Computed values

[PBEsol] Na2PdH6 (Fm-3m, no. 225): wavenumber of the lowest-lying optical phonon at the Brillouin zone centre (negative if imaginary) = 141.3 1/cm
[SevenNet-l3i5 (machine-learned potential)] HgGa4Sb4Te (R3m, no. 160): wavenumber of the lowest-lying optical phonon at the Brillouin zone centre (negative if imaginary) = 20.37 1/cm
[PBEsol] MgPt2In (I4/mmm, no. 139): wavenumber of the lowest-lying optical phonon at the Brillouin zone centre (negative if imaginary) = 82.40 1/cm
[PBEsol] K4CdBi2 (R-3m, no. 166): wavenumber of the lowest-lying optical phonon at the Brillouin zone centre (negative if imaginary) = 17.30 1/cm